Formula & Space group & Case & Method & Distance between the Mo-Mo neighbours that the load stretches most (at 11.2% tensile strain) [Å] & Distance between the Mo-Mo neighbours that the load stretches most (at 12.5% tensile strain) [Å] & Distance between the Mo-Mo neighbours that the load stretches most (at 15% tensile strain) [Å] \\
\hline
Mo (molybdenum) & Im$\bar{3}$m, #229 & ordered alloy with Pd on 1 of 16 Mo sites, neutral Mo$_{15}$Pd supercell, space group Pm-3m, uniaxial tension along [100], transverse stresses relaxed & DFT-r2SCAN & 3.619 & 3.670 & 3.770 \\